The (001) surface of Ir8Rh2Co [C2/m] (11.6 Å film) was studied in MACE-MPA-0 (machine-learned potential), where its surface energy equals 2.9 J/m².
Within PBEsol, Fe3Ni4Ga [Fmmm] is found to have a density of states within about 0.4 eV of the Fermi level of 0.835 states/eV per atom, a spin polarisation near the Fermi level of -44.48 % and a largest spin moment on one atom of 2.551 μB.
Within PBEsol, TiSnS3Se [Imm2] is found to have an elastic Debye temperature of 263.2 K.
Within HSE06, a RuAl12(0 0 1) slab [Im-3] (11.2 Å film) is found to have a density of states within about 0.2 eV of the Fermi level of 0.291 states/eV per atom.